Simulation summary

We ran r2SCAN + SOC on holes in magnesium silicofluoride (MgSiF<sub>6</sub>) (space group R-3, rhombohedral) (remark: The holes are so heavy that they may hop rather than move in bands, which the calculation assumes) and found that its thermoelectric power at 600 K and a carrier density of 1e+18 cm⁻³ is 912 μV K⁻¹, its thermoelectric power at 600 K and a carrier density of 1e+19 cm⁻³ is 714 μV K⁻¹, its thermoelectric power at 600 K and a carrier density of 1e+20 cm⁻³ is 515 μV K⁻¹ and its thermoelectric power at 600 K and a carrier density of 1e+21 cm⁻³ is 317 μV K⁻¹. When electrons in AlSiTe (space group R-3m, rhombohedral) is calculated with HSE06 + SOC, the thermoelectric power at 600 K and a carrier density of 1e+18 cm⁻³ is -677 μV K⁻¹, the thermoelectric power at 600 K and a carrier density of 1e+19 cm⁻³ is -478 μV K⁻¹, the thermoelectric power at 600 K and a carrier density of 1e+20 cm⁻³ is -283 μV K⁻¹ and the thermoelectric power at 600 K and a carrier density of 1e+21 cm⁻³ is -115 μV K⁻¹. When electrons in NaSCN·2H2O (space group C2/c) is calculated with HSE06 + SOC, the thermoelectric power at 600 K and a carrier density of 1e+18 cm⁻³ is -543 μV K⁻¹, the thermoelectric power at 600 K and a carrier density of 1e+19 cm⁻³ is -347 μV K⁻¹, the thermoelectric power at 600 K and a carrier density of 1e+20 cm⁻³ is -169 μV K⁻¹ and the thermoelectric power at 600 K and a carrier density of 1e+21 cm⁻³ is -74 μV K⁻¹. We ran HSE06 + SOC on holes in AgScV<sub>2</sub>O<sub>7</sub> (space group C2, monoclinic) and found that its thermoelectric power at 600 K and a carrier density of 1e+18 cm⁻³ is 715 μV K⁻¹, its thermoelectric power at 600 K and a carrier density of 1e+19 cm⁻³ is 517 μV K⁻¹, its thermoelectric power at 600 K and a carrier density of 1e+20 cm⁻³ is 320 μV K⁻¹ and its thermoelectric power at 600 K and a carrier density of 1e+21 cm⁻³ is 134 μV K⁻¹. When electrons in La2CrO6 (space group C2/c) is calculated with r2SCAN + SOC (remark: The electrons are so heavy that they may hop rather than move in bands, which the calculation assumes), the thermoelectric power at 600 K and a carrier density of 1e+18 cm⁻³ is -875 μV K⁻¹, the thermoelectric power at 600 K and a carrier density of 1e+19 cm⁻³ is -677 μV K⁻¹, the thermoelectric power at 600 K and a carrier density of 1e+20 cm⁻³ is -479 μV K⁻¹ and the thermoelectric power at 600 K and a carrier density of 1e+21 cm⁻³ is -281 μV K⁻¹. When electrons in RbErO<sub>2</sub> (space group R-3m, rhombohedral) is calculated with hybrid DFT (HSE06), the thermoelectric power at 600 K and a carrier density of 1e+18 cm⁻³ is -615 μV K⁻¹, the thermoelectric power at 600 K and a carrier density of 1e+19 cm⁻³ is -418 μV K⁻¹, the thermoelectric power at 600 K and a carrier density of 1e+20 cm⁻³ is -226 μV K⁻¹ and the thermoelectric power at 600 K and a carrier density of 1e+21 cm⁻³ is -80 μV K⁻¹. We ran r2SCAN + SOC on electrons in CuCd<sub>2</sub>GaTe<sub>4</sub> (space group I-42m, tetragonal) (remark: The undoped crystal's own electrons and holes change the coefficient by 10 μV/K or more up to 10¹⁸ per cm³ at 900 K, and the second set's often at heavier doping and lower temperature too. Those values hang on the gap, and on giving electrons and holes the same relaxation time. r2SCAN usually makes a gap too narrow. HSE06 gives these bands a gap of 1.09 eV) and found that its thermoelectric power at 600 K and a carrier density of 1e+18 cm⁻³ is -301 μV K⁻¹, its thermoelectric power at 600 K and a carrier density of 1e+19 cm⁻³ is -160 μV K⁻¹ and its thermoelectric power at 600 K and a carrier density of 1e+20 cm⁻³ is -106 μV K⁻¹. When electrons in 4H-zinc(II) sulfide is calculated with HSE06 + SOC, the thermoelectric power at 600 K and a carrier density of 1e+18 cm⁻³ is -380 μV K⁻¹ and the thermoelectric power at 600 K and a carrier density of 1e+20 cm⁻³ is -63 μV K⁻¹. We ran r2SCAN + SOC on holes in stannite-type Cu<sub>2</sub>CdSnTe<sub>4</sub> (remark: The undoped crystal's own electrons and holes change the coefficient by 10 μV/K or more up to 10¹⁹ per cm³ at 300 K, up to 10²⁰ at 600 K and up to 10²⁰ at 900 K, and the second set's often at heavier doping and lower temperature too. Those values, of which some even have their sign reversed, hang on the gap, and on giving electrons and holes the same relaxation time. r2SCAN usually makes a gap too narrow. HSE06 gives these bands a gap of 0.51 eV) and found that its thermoelectric power at 600 K and a carrier density of 1e+18 cm⁻³ is -54 μV K⁻¹, its thermoelectric power at 600 K and a carrier density of 1e+19 cm⁻³ is 9 μV K⁻¹, its thermoelectric power at 600 K and a carrier density of 1e+20 cm⁻³ is 150 μV K⁻¹ and its thermoelectric power at 600 K and a carrier density of 1e+21 cm⁻³ is 67 μV K⁻¹. When electrons in SrSi7P10 (space group P1) is calculated with HSE06 + SOC, the thermoelectric power at 600 K and a carrier density of 1e+18 cm⁻³ is -548 μV K⁻¹, the thermoelectric power at 600 K and a carrier density of 1e+19 cm⁻³ is -354 μV K⁻¹, the thermoelectric power at 600 K and a carrier density of 1e+20 cm⁻³ is -186 μV K⁻¹ and the thermoelectric power at 600 K and a carrier density of 1e+21 cm⁻³ is -69 μV K⁻¹. We ran r2SCAN + SOC on holes in Hg<sub>2</sub>CdO<sub>2</sub>(SO<sub>4</sub>) (space group P-1, triclinic) and found that its thermoelectric power at 600 K and a carrier density of 1e+18 cm⁻³ is 676 μV K⁻¹, its thermoelectric power at 600 K and a carrier density of 1e+19 cm⁻³ is 478 μV K⁻¹, its thermoelectric power at 600 K and a carrier density of 1e+20 cm⁻³ is 282 μV K⁻¹ and its thermoelectric power at 600 K and a carrier density of 1e+21 cm⁻³ is 98 μV K⁻¹. When electrons in NaInCr2O8·2H2O (space group C2/m) is calculated with r2SCAN + SOC, the thermoelectric power at 600 K and a carrier density of 1e+18 cm⁻³ is -800 μV K⁻¹, the thermoelectric power at 600 K and a carrier density of 1e+19 cm⁻³ is -602 μV K⁻¹, the thermoelectric power at 600 K and a carrier density of 1e+20 cm⁻³ is -404 μV K⁻¹ and the thermoelectric power at 600 K and a carrier density of 1e+21 cm⁻³ is -204 μV K⁻¹.